DFT results

Crystal  Case  Theory  Remark  Result
a-InGaZnO (In:Ga:Zn = 5:1:3)  In atom (bonded to 5 O; to 6 O without the defect; 2.49 Å from the defect) at an O vacancy holding one H (charge +1; as H on metal; the missing O was bonded to 2 In, 1 Ga and 1 Zn; nearest metals Ga at 2.0 Å, In at 2.3 Å, In at 2.5 Å, Zn at 2.5 Å and In at 3.4 Å)  LAK on r2SCAN geometries  such values missed their lab check, which had only other elements; a learned potential made the glass  quadrupole coupling C_Q of ¹¹⁵In 145 MHz
NH₃ adsorbed on (110)-oriented Mo precovered with ethylbenzene at 1.7 × 10¹⁴ molecules/cm²  1.75 nm² cell, PhEt: ethylbenzene  rev-vdW-DF2  the search may have missed a lower arrangement of the layer  net Bader charge on the adsorbate 0.02 e; work function change on adsorption -0.23 eV; highest harmonic wavenumber of the adsorbate 3420 cm-1